Computed values

potassium strontium arsenide K2SrAs6 (space group Pa-3) by HSE06 => net spin moment 0.0 μB/atom
Mg-Ga compound Mg2Ga (space group Pnnm) by r²SCAN => net spin moment 0.0 μB/atom
strontium calcium cobalt nitride SrCa2Co3N3 (space group Cmmm) by r²SCAN => net spin moment 0.0 μB/atom
titanium silicide Ti3Si (space group I-4) by r²SCAN => net spin moment 0.0 μB/atom
InAl4N5 (space group Cc) by HSE06 => net spin moment 0.0 μB/atom
strontium copper vanadium nitride Sr3CuVN3 (space group P-3) by HSE06 => net spin moment 0.0 μB/atom
Sc-Zr-Pd compound ScZrPd6 (space group P63/mmc) by r²SCAN => net spin moment 0.0 μB/atom
LiCuBe6Al (space group R3m) by r²SCAN => net spin moment 0.0 μB/atom
tantalum tungsten hydride TaW4H (space group Cmcm) by r2SCAN+D4 => net spin moment 0.0 μB/atom
silver indium vanadium oxide Ag3In2V3O12 (space group Ia-3d) by r2SCAN+U => net spin moment 0.0 μB/atom
thallium barium vanadium oxide TlBaVO4 (space group Pnma) by r²SCAN => net spin moment 0.0 μB/atom
Re-Mn-Cu compound Re7Mn2Cu (space group P-6m2) by r²SCAN => net spin moment 0.0 μB/atom
magnesium gold oxide MgAu2O3 (space group P6322) by r²SCAN => net spin moment 0.0 μB/atom
Cs7B12H12 (space group Pm-3) by r²SCAN (remark: the magnetic order is undecided) => net spin moment 0.0 μB/atom
Ca-Zr-Ir compound Ca13Zr2Ir2 (space group I4/mmm) by r²SCAN => net spin moment 0.1 μB/atom
magnesium manganese fluoride MgMnF4 (space group Cmmm) by r2SCAN+U (remark: the magnetic order is undecided) => net spin moment 0.8 μB/atom
Au-Cd-In compound Au3Cd2In (space group P2/c) by r²SCAN => net spin moment 0.0 μB/atom
Bi2TeS2 (space group R3m) by r²SCAN => net spin moment 0.0 μB/atom
CuPS (space group Pnma) by r²SCAN => net spin moment 0.0 μB/atom
ordered Ta0.25Nb0.75S2 (space group P-6m2) by vdW-DF-cx => net spin moment 0.0 μB/atom
NbMoCH (space group P4/mmm) by r²SCAN => net spin moment 0.0 μB/atom
Pd-Ag-Hg compound Pd2AgHg (space group P4/mmm) by r²SCAN => net spin moment 0.0 μB/atom
AgBSe2 (space group I-42d) by r²SCAN => net spin moment 0.0 μB/atom
NaGeTe2 (space group P2/m) by r²SCAN => net spin moment 0.0 μB/atom